First-principles data

LDA predicts that an ultrathin sheet of Bi2O2ClBr (-2% in-plane biaxial strain) (remark: without LO-TO splitting) has a highest optical phonon frequency at Γ of 545 1/cm.
GGA-PBEsol predicts that Co3Ni4 [I4/mmm] (+2.4% uniaxial strain parallel to [001]) has an atomic volume of 10.4 Å³ per atom.
r²SCAN predicts that Sr3Ge2O7 [I4/mmm] (under uniaxial strain of +3% in the [110] direction, other dimensions fixed) has a mean nearest-neighbour distance of 2.083 Å, a minimum distance from O to its nearest neighbors of 1.885 Å and a maximum distance from O to its first-shell neighbors of 1.943 Å.
r2SCAN+D3(BJ) predicts that TaPtTe5 [Cmcm] (-3% (010) biaxial strain) has a D(E) averaged from about 0.4 eV below to about 0.4 eV above E_F of 0.257 states/eV per atom, an E_strain of 25.87 meV atom⁻¹ and an average in-plane normal stress (+ tensile, − compressive) of -5.082 GPa.
HSE predicts that CsNaZnS2 [C2/c] has a length of lattice vector a of 7.851 Å, a unit-cell parameter b of 12.22 Å, a unit-cell edge length c of 6.446 Å, a crystallographic density D_x of 3.549 g cm⁻³, a mean nearest-neighbour distance of 2.678 Å and an interaxial angle β in the conventional cell of 120.3 °.
MACE-MPA-0 (machine-learned potential) predicts that Rb2KCu3Bi2 [R-3m] has a c44 of 6.60 GPa, a Poisson's ratio (Voigt–Reuss–Hill average) of 0.354, a longitudinal acoustic velocity (polycrystalline average) of 2.306 km s⁻¹, a S-wave velocity of the polycrystalline material of 1.096 km s⁻¹ and an elastic Debye temperature θ_D of 115.0 K.
r²SCAN gives Pt5AlGe [P4/mmm] a D(E) averaged from about 0.2 eV below to about 0.2 eV above E_F of 0.433 states/eV per atom, a Voigt–Reuss–Hill shear modulus of 85.54 GPa, a VRH-averaged elastic modulus E of 227.4 GPa, a c11 of 309.8 GPa, a c12 of 197.4 GPa and a c13 of 170.3 GPa.
r2SCAN+rVV10 predicts that Ge4SeTe3 [Pmc2_1] (+1.5% (001) biaxial strain) has a maximum distance from Se to its first-shell neighbors of 2.671 Å and an out-of-plane strain ε_⊥ for the (001) orientation of 0.091 %.
SCAN+rVV10 gives MgTi3Ru4 [R-3m] (+2% (0001) biaxial strain) a D(E) averaged from about 0.2 eV below to about 0.2 eV above E_F of 0.623 states/eV per atom.
HSE predicts that Ga4AlAs3Sb2 [Imm2] (+1.5% (100) biaxial strain) has an atomic volume of 25.7 Å³ per atom.
r2SCAN+rVV10 gives Ba4Zr3TiO12 [P4/mmm] (at p = 8 GPa) (remark: doubtful) a directionally averaged hole effective mass (harmonic mean) of 1.416 m_0.
GGA-PBEsol predicts that ZrNiAuSi2 [I-4m2] (at the lattice parameters of ZrNiCuSi2) has a D(E) averaged from about 0.2 eV below to about 0.2 eV above E_F of 0.333 states/eV per atom, a Voigt–Reuss–Hill shear modulus of 87.50 GPa, a VRH-averaged elastic modulus E of 236.0 GPa, a c11 of 322.3 GPa, a c12 of 199.1 GPa and a c13 of 228.9 GPa.
HSE06+D3(BJ) gives Ti4S5Te3 [Pm] a calculated band gap of 0.00 eV.
r²SCAN predicts that Pd5AuAgIn5 [Cm] (+0.5% (100) biaxial strain) has a length of lattice vector a of 9.598 Å, a unit-cell parameter b of 5.673 Å, a unit-cell edge length c of 9.116 Å, a crystallographic density D_x of 9.442 g cm⁻³, a mean nearest-neighbour distance of 2.761 Å and a minimum distance from Pd to its nearest neighbors of 2.736 Å.
MACE-MPA-0 (machine-learned potential) gives Si3Ge5 [R3m] (+3% biaxial strain in the (0001) plane) an E_strain of 20.03 meV atom⁻¹ and an average in-plane normal stress (+ tensile, − compressive) of 4.552 GPa.
PBEsol+DMFT gives Ti2CSb [P6_3/mmc] a calculated band gap of 0.00 eV.